DFT results

* α-quartz SiO2(10-10) with 7.6 vicinal SiOH/nm², band of the antisymmetric Si-C stretch of CH3 bonded to Si (mixed with the rock of CH3 bonded to Si; one mode per cell) at the reacting site after the step O-H* + SiMe3(NMe2) → O-SiMe3* + HNMe2, 1.3 nm² surface cell: HSE06-D3(BJ) (remark: such values missed their lab check in r2SCAN+rVV10; the product may have lower forms; less sure, as it couples to atoms that were held) harmonic wavenumber 699 cm-1